Calculated properties

(101)-oriented α-cristobalite SiO2 with a single-silanol surface concentration of 4.9 × 10¹⁴ cm⁻², O atom (bonded to C and Hf; accepting an H bond from O; one of 4 alike) of intact adsorbed Hf(OMe)4, adsorption density 0.61 nm⁻² | HSE06 ΔSCF on r²SCAN+rVV10 geometries (remark: not checked against measurements) | O 1s core-level shift (CLS) from the O with bonded neighbors C and Hf in an isolated Hf(OMe)4 molecule -0.27 eV
ZnO (wurtzite), Mg content 16.7% of cation sites, (0001) film, +2% biaxial strain, Zn40Mg8O48 SQS cell, homogeneous polarization switching via the h-BN-like structure | DFT-LDA | ½ΔP on switching, c-axis component 77.5 μC/cm²
bare (-111) surface of monoclinic HfO2, surface Hf atom (bonded to 6 O and H; 0.9 Å below the adsorbate-free surface's top heavy atom) beside reacted B2H6 (rearranged), adsorption density 0.76 nm⁻² | r²SCAN on r²SCAN+rVV10 geometries (remark: other products may be lower) | Bader atomic charge q(Hf) in the electronic ground state 2.62 e | Bader charge of Hf with the core hole (hole charge included) 2.74 e
gas-phase DEA reaction IrO2H + e⁻ → Ir(O)H⁻ + O | CCSD(T)//ωB97X-D3(BJ) (remark: not checked against measurements; some of this molecule's thresholds have a large triples correction) | minimum energy thermochemically required for the reaction at 0 K 3.99 eV
Si-terminated TiSi(210) (unit cell with b < c < a) with an adsorbed layer of CN, surface cell area 0.97 nm² | RPBE//rev-vdW-DF2 (remark: not checked against measurements; lies above a mixture of thinner and denser layers in rev-vdW-DF2) | average formation energy ΔE_form per adsorbed species at 10.3 adsorbates/nm², with gaseous CH4, NH3 and H2 as references 3.46 eV
surface reaction CH3CH(CH2)NCHCNC(CH2)CH2(a) → CH3CH(CH2)NCHCNCCH2(a) + CH2(a) over Ni-terminated Ni2Si(100) (δ phase, axes b < a < c) | r²SCAN+rVV10//rev-vdW-DF2 (remark: not checked against measurements) | reaction energy with each species adsorbed separately 0.97 eV
the reactant complex of the gas-phase insertion SiH(N(CH3)2)3 + SiH2 → CH3N(CH3)Si(N(CH3)2)(SiH3)N(CH3)CH3, singlet | ωB97M-V//ωB97X-D3(BJ) (remark: not checked against measurements) | ΔH(298 K) relative to separated reactants -115.9 kJ mol⁻¹
Rh [Fm-3m], dissolved Si | r2SCAN meta-GGA (remark: this method missed its lab check on differences between solutes) | equilibrium activation enthalpy of vacancy-assisted diffusion, with its most stable site as the zero of energy 2.88 eV